Computed values

| formula | space group | case | functional | remark | result | experimental value |
|---|---|---|---|---|---|---|
| amorphous phase of As2Se3 | - | reaction As-Se + H2O → As-OH + H-Se of one molecule with one As-Se bond, at one 2.43 Å bond picked as typical, with the attacked As bonded to 3 Se, and the leaving Se to 2 As at an angle of 98° to the bond | PBE0-D3(BJ) on r2SCAN+rVV10 geometries | barely checked against measurements; a learned potential made the glass; probably about 0.2 eV too low, to judge by coupled cluster on molecules | transition-state energy (relative to the free gas and the empty glass) 1.35 eV; activation barrier (from the molecule's lowest state beside the bond) 1.60 eV | - |
| gas-phase reaction Zr(CH3O)(MeCp)2(CH3) → Zr(HCHO)(MeCp)2 + CH4 | - | - | optB88-vdW//PBE0-D3(BJ) | the same calculation in ωB97M-V missed its lab check on main-group barriers | activation enthalpy at 298 K (one step) 123.9 kJ/mol | - |
| zinc selenide (ZnSe) | F-43m | (111) ISF | PBEsol on r2SCAN geometries | the same calculation in r2SCAN missed its lab check | fault energy 19.6 mJ/m² | - |
| CsCl-type YAg | - | - | r²SCAN | - | lattice constant a 3.626 Å | a = 3.62 Å (CsCl type, 298 K) |
| gaseous NbCl4(NCO) | - | name: tetrachloro(isocyanato)niobium | B2GP-PLYP-D3(BJ)//ωB97X-D3(BJ) | not checked against measurements | vertical ionization energy 11.07 eV; adiabatic ionization energy 10.03 eV; vertical electron affinity 2.67 eV; adiabatic electron affinity 3.04 eV; anion vertical detachment energy 3.28 eV | - |
| reaction Ti(CH3NCH2)(N(CH3)2)Cl2* → Ti(N(CH3)2)Cl2* + CH3NCH2* on Si/Ti-terminated C54-TiSi2(131) (axes a < b < c) | - | - | optB88-vdW//rev-vdW-DF2 | this method puts whole depositions too far uphill | reaction energy (each species adsorbed separately) -0.75 eV | - |
| HfCl4 on clean GaP(110) | - | coverage 0.80 per nm², intact | r2SCAN+rVV10 | this method missed its lab check | adsorption energy (negative if bound) -1.47 eV | - |
| Mg-doped polar orthorhombic HfO2 (Pca2₁) with Mg on 3.12% of cation sites and charge-compensating vacancies on 1.56% of O sites | - | (001) film at 0% biaxial strain, one quasi-random Hf31MgO63 cell | HSE06 on r2SCAN+rVV10 geometries | not checked against measurements | calculated band gap (counting any defect levels) 5.37 eV | - |